Calculated properties

compound & space group & system & theory & ΔE$_f$ [eV] \\
\hline
Au3Ag3In2 & P2 & neutral In vacancy, 32-atom cell, from the pure elements & r2SCAN & 0.16 \\